Computed values

* surface reaction BH(ads) → B(ads) + H(ads) on Ru(0001): harmonic transition-state theory on optB88-vdW//rev-vdW-DF2 (remark: the same calculation in rev-vdW-DF2 missed its lab check on barriers) log10 k$_{fwd}$ (s⁻¹) at 200 °C 9.5, log10 k$_{fwd}$ (s⁻¹) at 300 °C 10.1, log10 k$_{fwd}$ (s⁻¹) at 400 °C 10.5, log10 of the reverse rate constant in s⁻¹ at 300 °C, per site at unit coverages 10.2
* the reaction Mo(NH3)F2* → Mo(NH3)F* + F* on Mo/N-terminated β-Mo2N(001): harmonic transition-state theory on RPBE//rev-vdW-DF2 log10 k$_{fwd}$ (s⁻¹) at 200 °C 3.7, log10 k$_{fwd}$ (s⁻¹) at 300 °C 5.3, log10 k$_{fwd}$ (s⁻¹) at 400 °C 6.4, log10 of the reverse rate constant in s⁻¹ at 300 °C, per site at unit coverages 9.3
* bond-breaking step O$_{3}$* → O$_{2}$* + O* on oxygen-precovered iridium (111), 9.7 O nm⁻², slab cell with a surface area of 1.03 nm²: harmonic transition-state theory on rev-vdW-DF2 (remark: this method missed its lab check on clean surfaces' barriers; the layer rearranges into a higher form than its reference, and a lower one may exist; it may split as it lands; the search may have missed a lower arrangement of the layer; the barrier may be too low, as DFT didn't follow the whole path) log10 k$_{fwd}$ (s⁻¹) at 200 °C 12.7, log10 k$_{fwd}$ (s⁻¹) at 300 °C 12.7, log10 k$_{fwd}$ (s⁻¹) at 400 °C 12.7
* elementary step Si$_{2}$H$_{6}$_ad → 2 SiH$_{3}$_ad on Mo(110) with a F precoverage of 10.7 × 10¹⁴ atoms/cm², slab cell with a surface area of 1.12 nm²: harmonic transition-state theory on rev-vdW-DF2 (remark: this method missed its lab check on clean surfaces' barriers; the layer rearranges into a higher form than its reference, and a lower one may exist; an adsorbed state may be short-lived; it may split as it lands; the layer has a lower arrangement that the search missed; only an estimate, as no saddle converged; further bonds break past the saddle) log10 k$_{fwd}$ (s⁻¹) at 200 °C 8.9, log10 k$_{fwd}$ (s⁻¹) at 300 °C 9.3, log10 k$_{fwd}$ (s⁻¹) at 400 °C 9.5
* dissociation of adsorbed CH$_{3}$CH$_{2}$OH into adsorbed CH$_{3}$CHOH and H on Rh(111): harmonic transition-state theory on r2SCAN+rVV10//rev-vdW-DF2 (remark: the same calculation in rev-vdW-DF2 missed its lab check on barriers; the slab's lower magnetic state isn't used) log10 k$_{fwd}$ (s⁻¹) at 200 °C 7.0, log10 k$_{fwd}$ (s⁻¹) at 300 °C 8.1, log10 k$_{fwd}$ (s⁻¹) at 400 °C 8.8, log10 of the reverse rate constant in s⁻¹ at 300 °C, per site at unit coverages 5.8, log10 γ at 300 °C, γ = reaction probability per gas-surface collision -0.5
* the reaction CH3NCH2* → CH3NCH* + H* on Al/Rh-terminated RhAl(110): harmonic transition-state theory on rev-vdW-DF2 (remark: this method missed its lab check on barriers) log10 k$_{fwd}$ (s⁻¹) at 200 °C 11.8, log10 k$_{fwd}$ (s⁻¹) at 300 °C 12.0, log10 k$_{fwd}$ (s⁻¹) at 400 °C 12.2, log10 of the reverse rate constant in s⁻¹ at 300 °C, per site at unit coverages 7.4, log10 γ at 300 °C, γ = reaction probability per gas-surface collision 0.0
* dissociation of adsorbed CH$_{3}$CH into adsorbed CH$_{2}$CH and H on the Ni/Si-terminated NiSi(111) surface: harmonic transition-state theory on rev-vdW-DF2 (remark: this method missed its lab check on barriers) log10 k$_{fwd}$ (s⁻¹) at 200 °C 0.0, log10 k$_{fwd}$ (s⁻¹) at 300 °C 2.2, log10 k$_{fwd}$ (s⁻¹) at 400 °C 3.7, log10 of the reverse rate constant in s⁻¹ at 300 °C, per site at unit coverages -3.6
* the reaction SiBr4* → SiBr3* + Br* on Si-terminated hexagonal MoSi2(10-11): harmonic transition-state theory on optB88-vdW//rev-vdW-DF2 (remark: the same calculation in rev-vdW-DF2 missed its lab check on barriers; the surface itself rearranges) log10 k$_{fwd}$ (s⁻¹) at 200 °C 7.2, log10 k$_{fwd}$ (s⁻¹) at 300 °C 8.2, log10 k$_{fwd}$ (s⁻¹) at 400 °C 9.0, log10 of the reverse rate constant in s⁻¹ at 300 °C, per site at unit coverages -0.8, log10 γ at 300 °C, γ = reaction probability per gas-surface collision -3.0
* the reaction H2O* + Cl* → HCl* + OH* on Si-terminated Mo3Si(110): harmonic transition-state theory on RPBE//rev-vdW-DF2 log10 of the forward rate coefficient in s⁻¹ per surface site at 200 °C, for unit coverages of the reactants 8.3, log10 of the forward rate coefficient in s⁻¹ per surface site at 300 °C, for unit coverages of the reactants 9.2, log10 of the forward rate coefficient in s⁻¹ per surface site at 400 °C, for unit coverages of the reactants 9.9, log10 of the reverse rate constant in s⁻¹ at 300 °C, per site at unit coverages 11.2
* CH$_{2}$CH* → CH$_{2}$* + CH* on Ni(111): harmonic transition-state theory on optB88-vdW//rev-vdW-DF2 (remark: the same calculation in rev-vdW-DF2 missed its lab check on barriers) log10 k$_{fwd}$ (s⁻¹) at 200 °C 4.7, log10 k$_{fwd}$ (s⁻¹) at 300 °C 6.1, log10 k$_{fwd}$ (s⁻¹) at 400 °C 7.2, log10 of the reverse rate constant in s⁻¹ at 300 °C, per site at unit coverages 5.9
* TaI$_{2}$* + H* → TaI* + HI* on Al-terminated Al$_{3}$Ta(110): harmonic transition-state theory on optB88-vdW//rev-vdW-DF2 (remark: the same calculation in rev-vdW-DF2 missed its lab check on barriers; no saddle, and the path may rise further) log10 of the forward rate coefficient in s⁻¹ per surface site at 200 °C, for unit coverages of the reactants -8.2, log10 of the forward rate coefficient in s⁻¹ per surface site at 300 °C, for unit coverages of the reactants -4.5, log10 of the forward rate coefficient in s⁻¹ per surface site at 400 °C, for unit coverages of the reactants -1.8, log10 of the reverse rate constant in s⁻¹ at 300 °C, per site at unit coverages 11.7
* reaction Ti(CH3CH(CH2)CH3)CpCl2* → TiCpCl2* + CH3CH(CH2)CH3* on Al-terminated Al3Ti(110): harmonic transition-state theory on r2SCAN+rVV10//rev-vdW-DF2 (remark: the same calculation in rev-vdW-DF2 missed its lab check on barriers; may include the slab's own magnetism; the saddle is mainly another motion than the bond's breaking) log10 k$_{fwd}$ (s⁻¹) at 200 °C 6.6, log10 k$_{fwd}$ (s⁻¹) at 300 °C 7.8, log10 k$_{fwd}$ (s⁻¹) at 400 °C 8.6, log10 of the reverse rate constant in s⁻¹ at 300 °C, per site at unit coverages -1.3
* the reaction CH2CHCHC* → CHCHCHC* + H* on Al/Ni-terminated NiAl(110): harmonic transition-state theory on optB88-vdW//rev-vdW-DF2 (remark: the same calculation in rev-vdW-DF2 missed its lab check on barriers) log10 k$_{fwd}$ (s⁻¹) at 200 °C 6.8, log10 k$_{fwd}$ (s⁻¹) at 300 °C 7.7, log10 k$_{fwd}$ (s⁻¹) at 400 °C 8.3, log10 of the reverse rate constant in s⁻¹ at 300 °C, per site at unit coverages 8.3
* decomposition of adsorbed Ti(CH$_{3}$)(NH)Cl$_{3}$ to adsorbed Ti(NH)Cl$_{3}$ and adsorbed CH$_{3}$ on N/Ti-terminated TiN(100): harmonic transition-state theory on optB88-vdW//rev-vdW-DF2 (remark: the same calculation in rev-vdW-DF2 missed its lab check on barriers) log10 k$_{fwd}$ (s⁻¹) at 200 °C 1.9, log10 k$_{fwd}$ (s⁻¹) at 300 °C 3.7, log10 k$_{fwd}$ (s⁻¹) at 400 °C 4.9, log10 of the reverse rate constant in s⁻¹ at 300 °C, per site at unit coverages -0.9
* surface reaction SiH(ads) → H(ads) + Si(ads) on Co(0001): harmonic transition-state theory on r2SCAN+rVV10//rev-vdW-DF2 (remark: the same calculation in rev-vdW-DF2 missed its lab check on barriers; the saddle is mainly another motion than the bond's breaking) log10 k$_{fwd}$ (s⁻¹) at 200 °C 8.0, log10 k$_{fwd}$ (s⁻¹) at 300 °C 8.9, log10 k$_{fwd}$ (s⁻¹) at 400 °C 9.6, log10 of the reverse rate constant in s⁻¹ at 300 °C, per site at unit coverages 8.1
* reaction HBr* → Br* + H* on Si-terminated C54-TiSi2(111) precovered with 8.8 Br per nm², slab cell with a surface area of 1.36 nm²: harmonic transition-state theory on r2SCAN+rVV10//rev-vdW-DF2 (remark: the same calculation in rev-vdW-DF2 missed its lab check on clean surfaces' barriers; the surface itself rearranges; an adsorbed state may be short-lived; the layer has a lower arrangement that the search missed; the layer rearranges into a higher form than its reference, and a lower one may exist; the search may have missed a lower arrangement of the layer; may include a further rebuilding of the surface; the layer is metastable) log10 k$_{fwd}$ (s⁻¹) at 200 °C 1.1, log10 k$_{fwd}$ (s⁻¹) at 300 °C 3.0, log10 k$_{fwd}$ (s⁻¹) at 400 °C 4.4